Computed values

Calculations on IrRhPt10 in C2/m (+4.5% (001) biaxial strain) with HSE12 yield a theoretical energy band gap of 0.00 eV.
Calculations on LiAlO2 in I-42d with HISS yield a theoretical energy band gap of 8.16 eV.